r2SCAN gives AlNi2Mo [P4/mmm, tetragonal] a second-order elastic constant C13 of 181.1 GPa, a second-order elastic constant C33 of 266.3 GPa, a second-order elastic constant C44 of 154.8 GPa, an isotropic Poisson ratio (VRH) of 0.301, a polycrystalline longitudinal sound velocity of 6.522 km/s and a v_t (polycrystal) of 3.482 km/s.
PBEsol predicts that Al2Zn2Gd [I4/mmm, tetragonal] has a second-order elastic constant C13 of 65.50 GPa, a second-order elastic constant C33 of 135.9 GPa, a second-order elastic constant C44 of 68.16 GPa, a max. atomic spin moment m_s of 7.041 μ_B, an isotropic Poisson ratio (VRH) of 0.238 and a polycrystalline longitudinal sound velocity of 5.037 km/s.
PBEsol predicts that Cu2NiW [P4mm, tetragonal] has a second-order elastic constant C13 of 174.8 GPa, a second-order elastic constant C33 of 257.7 GPa, a second-order elastic constant C44 of 136.6 GPa, an isotropic Poisson ratio (VRH) of 0.319, a polycrystalline longitudinal sound velocity of 5.152 km/s and a v_t (polycrystal) of 2.655 km/s.
PBEsol predicts that IrMnTiHf [P4mm, tetragonal] has a second-order elastic constant C13 of 145.3 GPa, a second-order elastic constant C33 of 381.6 GPa, a second-order elastic constant C44 of 74.51 GPa, an isotropic Poisson ratio (VRH) of 0.316, a polycrystalline longitudinal sound velocity of 5.026 km/s and a v_t (polycrystal) of 2.607 km/s.
PBEsol gives Zn3Pd2Ti [P4mm, tetragonal] a second-order elastic constant C13 of 122.2 GPa, a second-order elastic constant C33 of 193.5 GPa, a second-order elastic constant C44 of 70.59 GPa, a max. atomic spin moment m_s of 0.376 μ_B and an isotropic Poisson ratio (VRH) of 0.393.
PBEsol gives AlIn2ScN4 [I-4, tetragonal] a second-order elastic constant C13 of 131.1 GPa, a second-order elastic constant C33 of 202.1 GPa, a second-order elastic constant C44 of 84.56 GPa, an isotropic Poisson ratio (VRH) of 0.331, a polycrystalline longitudinal sound velocity of 6.543 km/s and a v_t (polycrystal) of 3.292 km/s.
PBEsol predicts that MgBeGeTe4 [I-4, tetragonal] has a second-order elastic constant C13 of 29.09 GPa, a second-order elastic constant C33 of 50.81 GPa, a second-order elastic constant C44 of 25.34 GPa, an isotropic Poisson ratio (VRH) of 0.281, a polycrystalline longitudinal sound velocity of 3.348 km/s and a v_t (polycrystal) of 1.846 km/s.
GAM gives InAu2Ca [P4/mmm, tetragonal] a second-order elastic constant C13 of 37.31 GPa, a second-order elastic constant C33 of 63.82 GPa, a second-order elastic constant C44 of 31.79 GPa, an isotropic Poisson ratio (VRH) of 0.277, a polycrystalline longitudinal sound velocity of 2.814 km/s and a v_t (polycrystal) of 1.564 km/s.
rev-vdW-DF2 predicts that ordered CdS0.6Te0.4 [I-4m2, tetragonal] has a second-order elastic constant C13 of 40.54 GPa, a second-order elastic constant C33 of 52.97 GPa, a second-order elastic constant C44 of 17.53 GPa, an isotropic Poisson ratio (VRH) of 0.368, a polycrystalline longitudinal sound velocity of 3.552 km/s and a v_t (polycrystal) of 1.623 km/s.
PBEsol gives Pd2Pt [I4/mmm, tetragonal] a second-order elastic constant C13 of 205.8 GPa, a second-order elastic constant C33 of 277.6 GPa, a second-order elastic constant C44 of 80.26 GPa, an isotropic Poisson ratio (VRH) of 0.378, a polycrystalline longitudinal sound velocity of 4.521 km/s and a v_t (polycrystal) of 2.001 km/s.
LDA predicts that TlCaSeBr [R3m, rhombohedral] has a second-order elastic constant C13 of 19.74 GPa, a second-order elastic constant C33 of 40.25 GPa, a second-order elastic constant C44 of 13.14 GPa and an isotropic Poisson ratio (VRH) of 0.298.
PBEsol gives AgAlSeS [P3m1, trigonal] a second-order elastic constant C13 of 53.55 GPa, a second-order elastic constant C33 of 175.7 GPa, a second-order elastic constant C44 of 18.55 GPa, an isotropic Poisson ratio (VRH) of 0.341, a polycrystalline longitudinal sound velocity of 4.711 km/s and a v_t (polycrystal) of 2.314 km/s.
PBEsol predicts that Ti2NbAu [P4/mmm] has a second-order elastic constant C13 of 120.3 GPa, a second-order elastic constant C33 of 216.8 GPa, a second-order elastic constant C44 of 67.97 GPa, an isotropic Poisson ratio (VRH) of 0.355, a polycrystalline longitudinal sound velocity of 4.769 km/s and a v_t (polycrystal) of 2.259 km/s.
PBEsol predicts that PbMgSe2 [P-3m1, trigonal] has a second-order elastic constant C13 of 38.45 GPa, a second-order elastic constant C33 of 117.0 GPa, a second-order elastic constant C44 of 37.02 GPa, an isotropic Poisson ratio (VRH) of 0.283, a polycrystalline longitudinal sound velocity of 3.842 km/s and a v_t (polycrystal) of 2.115 km/s.
PBEsol predicts that CuPd3Fe2 [P4/mmm, tetragonal] has a second-order elastic constant C13 of 165.7 GPa, a second-order elastic constant C33 of 247.5 GPa, a second-order elastic constant C44 of 108.8 GPa, a max. atomic spin moment m_s of 2.973 μ_B, an isotropic Poisson ratio (VRH) of 0.326 and a polycrystalline longitudinal sound velocity of 5.274 km/s.
HSE06 gives La2AuCu [P4/mmm] a second-order elastic constant C13 of 42.11 GPa, a second-order elastic constant C33 of 84.44 GPa, a second-order elastic constant C44 of 22.67 GPa, an isotropic Poisson ratio (VRH) of 0.320, a polycrystalline longitudinal sound velocity of 3.245 km/s and a v_t (polycrystal) of 1.669 km/s.
N12 gives SrBaLi2As2 [P-3m1, trigonal] a second-order elastic constant C13 of 23.79 GPa, a second-order elastic constant C33 of 52.86 GPa, a second-order elastic constant C44 of 32.66 GPa, an isotropic Poisson ratio (VRH) of 0.194, a polycrystalline longitudinal sound velocity of 4.203 km/s and a v_t (polycrystal) of 2.589 km/s.
PBEsol predicts that SnSrTe2 [R-3m, rhombohedral] has a second-order elastic constant C13 of 32.50 GPa, a second-order elastic constant C33 of 62.19 GPa, a second-order elastic constant C44 of 37.06 GPa, an isotropic Poisson ratio (VRH) of 0.263, a polycrystalline longitudinal sound velocity of 3.545 km/s and a v_t (polycrystal) of 2.010 km/s.
HSE06 gives PtLaSb [P3m1, trigonal] a second-order elastic constant C13 of 48.61 GPa, a second-order elastic constant C33 of 118.8 GPa, a second-order elastic constant C44 of 38.30 GPa, an isotropic Poisson ratio (VRH) of 0.330, a polycrystalline longitudinal sound velocity of 3.824 km/s and a v_t (polycrystal) of 1.924 km/s.
PBEsol gives Li2NbAsO6 [R-3] a second-order elastic constant C13 of 101.8 GPa, a second-order elastic constant C33 of 317.8 GPa, a second-order elastic constant C44 of 135.8 GPa, an isotropic Poisson ratio (VRH) of 0.202, a polycrystalline longitudinal sound velocity of 8.217 km/s and a v_t (polycrystal) of 5.024 km/s.
HSE06 predicts that AuCaAs [P-6m2, hexagonal] has a second-order elastic constant C13 of 21.92 GPa, a second-order elastic constant C33 of 91.75 GPa, a second-order elastic constant C44 of 17.92 GPa, an isotropic Poisson ratio (VRH) of 0.320, a polycrystalline longitudinal sound velocity of 3.664 km/s and a v_t (polycrystal) of 1.887 km/s.
PBEsol gives AgLaMgP2 [P3m1, trigonal] a second-order elastic constant C13 of 49.56 GPa, a second-order elastic constant C33 of 134.2 GPa, a second-order elastic constant C44 of 42.14 GPa, an isotropic Poisson ratio (VRH) of 0.260, a polycrystalline longitudinal sound velocity of 5.220 km/s and a v_t (polycrystal) of 2.973 km/s.
PBEsol gives MgCd5Se2Te4 [P3m1] a second-order elastic constant C13 of 30.18 GPa, a second-order elastic constant C33 of 70.54 GPa, a second-order elastic constant C44 of 11.15 GPa, an isotropic Poisson ratio (VRH) of 0.359, a polycrystalline longitudinal sound velocity of 3.341 km/s and a v_t (polycrystal) of 1.565 km/s.
PBEsol predicts that Al6TeO12 [R-3, rhombohedral] has a second-order elastic constant C13 of 157.3 GPa, a second-order elastic constant C33 of 335.9 GPa, a second-order elastic constant C44 of 145.4 GPa, an isotropic Poisson ratio (VRH) of 0.277, a polycrystalline longitudinal sound velocity of 9.030 km/s and a v_t (polycrystal) of 5.014 km/s.
PBEsol predicts that Co2IrTi3 [P4/mmm, tetragonal] has a second-order elastic constant C13 of 183.1 GPa, a second-order elastic constant C33 of 259.4 GPa, a second-order elastic constant C44 of 71.40 GPa, a max. atomic spin moment m_s of 0.713 μ_B, an isotropic Poisson ratio (VRH) of 0.363 and a polycrystalline longitudinal sound velocity of 5.452 km/s.
PBEsol predicts that BaCaO2 [P63/mmc] has a second-order elastic constant C13 of 50.38 GPa, a second-order elastic constant C33 of 190.5 GPa, a second-order elastic constant C44 of 46.77 GPa, an isotropic Poisson ratio (VRH) of 0.275, a polycrystalline longitudinal sound velocity of 5.467 km/s and a v_t (polycrystal) of 3.048 km/s.
PBEsol predicts that AlPtPd2 [P4/mmm, tetragonal] has a second-order elastic constant C13 of 191.0 GPa, a second-order elastic constant C33 of 250.1 GPa, a second-order elastic constant C44 of 103.1 GPa, an isotropic Poisson ratio (VRH) of 0.356, a polycrystalline longitudinal sound velocity of 4.855 km/s and a v_t (polycrystal) of 2.298 km/s.
vdW-DF-cx predicts that Y2TeH4 [R-3m] has a second-order elastic constant C13 of 29.75 GPa, a second-order elastic constant C33 of 172.3 GPa, a second-order elastic constant C44 of 47.37 GPa, an isotropic Poisson ratio (VRH) of 0.205, a polycrystalline longitudinal sound velocity of 5.369 km/s and a v_t (polycrystal) of 3.271 km/s.
r2SCAN predicts that CsHSe [R3m, rhombohedral] has a second-order elastic constant C13 of 7.73 GPa, a second-order elastic constant C33 of 8.52 GPa, a second-order elastic constant C44 of 7.41 GPa, an isotropic Poisson ratio (VRH) of 0.326, a polycrystalline longitudinal sound velocity of 2.081 km/s and a v_t (polycrystal) of 1.057 km/s.
HSE06 predicts that Hg2SiS4 [I-42m, tetragonal] has a second-order elastic constant C13 of 32.98 GPa, a second-order elastic constant C33 of 53.79 GPa, a second-order elastic constant C44 of 24.85 GPa, an isotropic Poisson ratio (VRH) of 0.309, a polycrystalline longitudinal sound velocity of 3.316 km/s and a v_t (polycrystal) of 1.743 km/s.
PBEsol predicts that PtSe [P4_2/mmc, tetragonal] has a second-order elastic constant C13 of 114.8 GPa, a second-order elastic constant C33 of 268.2 GPa, a second-order elastic constant C44 of 17.83 GPa, an isotropic Poisson ratio (VRH) of 0.410, a polycrystalline longitudinal sound velocity of 3.760 km/s and a v_t (polycrystal) of 1.470 km/s.
PBEsol gives AgCu2Ru [P3m1, trigonal] a second-order elastic constant C13 of 109.2 GPa, a second-order elastic constant C33 of 284.2 GPa, a second-order elastic constant C44 of 46.57 GPa, an isotropic Poisson ratio (VRH) of 0.356, a polycrystalline longitudinal sound velocity of 5.016 km/s and a v_t (polycrystal) of 2.371 km/s.